Calculated properties

Pt7Ni (space group Fm-3m, No. 225) (+2% equibiaxial strain in (001), other strain components zero) was studied in r²SCAN, where its nearest-neighbor distance averaged over all atoms equals 2.787 angstrom, its minimum distance from Ni to its nearest neighbors equals 2.787 angstrom and its largest Ni–ligand distance in the first coordination shell equals 2.814 angstrom.

Within GGA-PBEsol, Na2GaI3 (space group Immm) is found to have a S-wave velocity of the polycrystalline material of 1.475 km s⁻¹ and an elastic Debye temperature θ_D of 152.4 K.

Experiment gives BaO (NaCl type, Fm-3m) a smallest direct gap of 3.98 eV (single crystal, 2 K, direct gap at X point). BaO (space group P6_3/mmc, No. 194) was studied in HSE, where its calculated direct gap E_g,dir equals 3.462 eV.

CsCuCl2 (space group P4/nmm, No. 129) was studied in r²SCAN, where its volume equals 27.6 Å^3/atom.

Within GGA-PBEsol, Ba3SrZn2P2Sb2 (space group Pm) is found to have a hole eff. mass (directional harmonic avg.) of 0.186 m0, a G_H of 16.74 GPa, an E_Hill of 42.70 GPa, a ν (Hill average) of 0.275 and a longitudinal wave speed c_L in a polycrystal of 3.320 km s⁻¹.

MgSiF6 (space group R-3, No. 148) was studied in GGA-PBEsol, where its G_H equals 38.61 GPa, its E_Hill equals 77.98 GPa, its c11 equals 69.31 GPa, its c12 equals -24.04 GPa and its c13 equals 20.34 GPa.

SrCaAu2P2 (space group Imm2) was studied in r²SCAN, where its formation energy per atom equals -1.02 eV atom⁻¹.

Hf3Ir6Zn2Ga (space group Immm, No. 71) was studied in GGA-PBEsol, where its volume equals 15.3 Å^3/atom.

Within r²SCAN, MgCO3 (space group P321, No. 150) (+2% uniaxial strain parallel to [0001]) is found to have a strain averaged over the two transverse directions of -0.330 %.

YCuSe2 (space group P2/m) was studied in r²SCAN, where its min. optical phonon freq. at Γ (imag. as negative) equals 73.71 1/cm, its average κ_L at room temperature equals 2.427 W m-1 K-1 and its Tr(κ_L)/3 at room temperature with zero isotopic mass variance equals 2.437 W m-1 K-1.

Within r²SCAN, Mg2SSe (space group P-4m2, No. 115) (+2.4% uniaxial strain parallel to [001]) is found to have a volume of 24.4 Å^3/atom.

NaRhSSe (space group R3m, No. 160) was studied in N12 (remark: without LO-TO splitting), where its highest optical phonon frequency at Γ equals 296 1/cm.

Within DFT-LDA, Be2Cd2STe3 (space group P-4m2) is found to have a hole eff. mass (directional harmonic avg.) of 0.231 m0.

Within r2SCAN+SOC, Pt2AlGaGe2 (space group P-4m2, No. 115) is found to have a volume of 17.5 Å^3/atom.

Cu3SbS2Te2 (space group Cmm2) was studied in GGA-PBEsol (remark: without LO-TO splitting), where its highest optical phonon frequency at Γ equals 293 1/cm.

Within PET-OMAD-S (machine-learned potential), MgBePN3 (space group Cm, No. 8) is found to have a volume of 9.5 Å^3/atom.